Simulation summary

Calculations on the reaction C6H9* + H2O → BuCCH + OH* at a full inhibitor layer of 1-hexyne (bound by BuCCH → C6H9* + ½ H2; 6.3 per nm²) on bare ruthenium(0001) (1.57 nm² periodic slab model) with RPBE//r²SCAN+rVV10 (remark: r2SCAN+rVV10 missed its lab check on layers' densities and losses; a higher saddle may lie on the way; a lower path may exist) yield an E_TS − E_IS, with the adsorbed state as initial state (IS) of 2.01 eV and an E_TS relative to the separated reactants of 2.12 eV.

With transition-state theory on optB88-vdW//r²SCAN+rVV10, we obtain for the reaction Mo(cht)(CO)3 → Mo(cht)(CO)2* + CO* (Mo(cht)(CO)3 = tricarbonyl(cycloheptatriene)molybdenum) at a full inhibitor layer of butylphosphonic acid (bound by BuPO3H2 → PC4H10O3* + ½ H2; 5.4 per nm²) on bare tungsten(110) (lateral cell area 1.48 nm², under 10 Pa of gas) (remark: not checked against measurements; a structure isn't fully relaxed; from a constrained structure, not a true saddle; with estimated vibrations) a common logarithm of the forward reaction rate coefficient (per second, from the adsorbed state) at 250 °C of -73.0.

With r²SCAN+rVV10, we obtain for the reaction N-H* + Cu(hfac)2 → N-Cu(hfac)* + Hhfac (Cu(hfac)2 = bis(hexafluoroacetylacetonato)copper) on amorphous Si3N4 with 4.3 NH2 and 4.3 NH per nm² (2.33 nm² cell) (remark: an unconfirmed saddle; one patch of a glass that a learned potential made; the saddle may be that of another motion; the slab has a lower form) a Bader charge of the reacting N atom at the transition state of -1.96 e, a Bader charge of the reacting H atom at the transition state of 0.62 e and a Bader charge of the reacting Cu atom at the transition state of 1.03 e.

With optB88-vdW//r²SCAN+rVV10, we obtain for the reaction [C12H28NSi]* + Ru(EtCp)2 → EtCp* + [C12H28NSi]Ru(EtCp)* (Ru(EtCp)2 = bis(ethylcyclopentadienyl)ruthenium) at a full inhibitor layer of (dimethylamino)dimethyl(octyl)silane (bound by SiMe2(nOct)(NMe2) → SiC12H28N* + ½ H2; 1.1 per nm²) on clean TiN (100) facet (1.78 nm² periodic slab model) (remark: not checked against measurements; from a constrained structure, not a true saddle) an E_TS relative to the separated reactants of 4.50 eV.

With transition-state theory on rev-vdW-DF2//r²SCAN+rVV10, we obtain for the reaction Ru(dmbd)(CO)3 → Ru(dmbd)(CO)2* + CO (Ru(dmbd)(CO)3 = tricarbonyl(2,3-dimethylbutadiene)ruthenium) on hydrogen-terminated silicon (110) surface with one H atom on each topmost Si (lateral cell area 1.25 nm², under 10 Pa of gas) (remark: this method missed its lab check on sticking probabilities) a log10 of the net rate per site in s⁻¹ at 150 °C, ignoring competing reactions of -15.0, a log10 of the net rate per site in s⁻¹ at 250 °C, ignoring competing reactions of -12.2, a log10 of the net rate per site in s⁻¹ at 350 °C, ignoring competing reactions of -10.3 and a log10 of the net rate per site in s⁻¹ at 450 °C, ignoring competing reactions of -8.9.

Calculations on the reaction O-H* + RuCpEt(CO)2 → O-Ru(C5H5)(CO)2* + C2H6 (RuCpEt(CO)2 = dicarbonyl(cyclopentadienyl)(ethyl)ruthenium) at a full inhibitor layer of acetic acid (bound by AcOH + OH* → C2H3O2* + H2O; 3.4 per nm²) on a-SiO2 (4.1 OH/nm²) (lateral cell area 1.45 nm², under 10 Pa of gas) with transition-state theory on optB88-vdW//r²SCAN+rVV10 (remark: not checked against measurements; a higher saddle may lie on the way; a spectator ligand has slipped on or left its metal; an unconfirmed saddle; one patch of a glass that a learned potential made; the separated products may be too high; the slab has a lower form; with estimated vibrations) yield a log10 of the net rate per site in s⁻¹ at 150 °C, ignoring competing reactions of -27.8, a log10 of the net rate per site in s⁻¹ at 250 °C, ignoring competing reactions of -22.7 and a log10 of the net rate per site in s⁻¹ at 350 °C, ignoring competing reactions of -19.3.

Calculations on the reaction O-H* + WOCl4 → O-WOCl3* + HCl at a full inhibitor layer of aniline (bound by aniline + OH* → C6H6N* + H2O; 4.5 per nm²), less one molecule per cell, on a-Al2O3 (7.2 OH/nm²) (lateral cell area 1.11 nm², under 10 Pa of gas) with transition-state theory on r²SCAN+rVV10 (remark: not checked against measurements; from a constrained structure, not a true saddle; one patch of a glass that a learned potential made; the slab has a lower form; the true top may be higher; with estimated vibrations) yield a log10 of the first-order pre-exponential factor for reaction of the adsorbed species in s⁻¹ at 400 °C of 13.2 and a common logarithm of the forward reaction rate coefficient (per second, from the adsorbed state) at 400 °C of -2.2.

Calculations on the reaction MoOCl4 → MoOCl3* + Cl* on hydroxylated monoclinic HfO2(-111) surface with 2.3 terminal and 2.3 bridging OH groups per nm² (1.31 nm² periodic slab model) with ωB97M-V//r²SCAN+rVV10 (remark: r2SCAN+rVV10 missed its lab check on barriers; a higher saddle may lie on the way; a lower path may exist; includes a surface proton's move; other bonds change too; the adsorbed molecule has a nearly broken bond) yield an E_TS − E_IS, with the adsorbed state as initial state (IS) of 0.60 eV.

With r²SCAN+rVV10, we obtain for the reaction MoCl5 → MoCl4* + Cl* on H-terminated Ge(100)-(2×1), one H per surface dimer atom (1.28 nm² periodic slab model) (remark: this method missed its lab check on barriers; a lower path may exist) an E_TS relative to the separated reactants of 0.14 eV.

With transition-state theory on rev-vdW-DF2//r²SCAN+rVV10, we obtain for bis(hexafluoroacetylacetonato)copper adsorbed on a full inhibitor layer of aniline (bound by aniline → C6H6N* + ½ H2; 5.4 per nm²), less one molecule per cell, on bare Cu(111) (1.48 nm² cell, gas at 10 Pa) (remark: not checked against measurements; crowded by its periodic images; with estimated vibrations) a common logarithm of the fraction of sites occupied by the intact molecule at equilibrium at 250 °C, disregarding reactions of -6.8.

Calculations on the initial uptake of SiCl4 with no inhibitor on bare Si(100), with buckled dimers (p(2×2)) versus amorphous Si3N4 with 4.3 NH2 and 4.3 NH per nm² (partial pressure of the precursor: 10 Pa) with transition-state theory on rev-vdW-DF2//r²SCAN+rVV10 (no better than guessing on published processes) (remark: this method missed its lab check on sticking probabilities; first steps on ideal surfaces, not a film's selectivity; one patch of a glass that a learned potential made; the limits are for a further step that takes 1 s or no time; the slab has a lower form; this approach missed its lab check on selectivity; uptake on Si3N4 may be too low; uptake on bare Si may be too low) yield a lower limit of the log10 uptake rate ratio (bare Si/Si3N4) at 600 °C of -1.0 and an upper limit of the log10 uptake rate ratio, bare Si vs. Si3N4, at 600 °C of 0.3.

With optB88-vdW//r²SCAN+rVV10, we obtain for the reaction O-H* + Ru(EtCp)2 → O-Ru(EtCp)* + EtCpH (Ru(EtCp)2 = bis(ethylcyclopentadienyl)ruthenium) at a full inhibitor layer of ethanol (bound by EtOH + OH* → C2H5O* + H2O; 3.4 per nm²), less one molecule per cell, on amorphous MoO3 surface bearing 4.1 OH groups per square nanometer, a model of the native oxide on Mo metal (1.46 nm² periodic slab model) (remark: not checked against measurements; one patch of a glass that a learned potential made) a reaction energy from the separated reactants to the adsorbed products of -1.27 eV.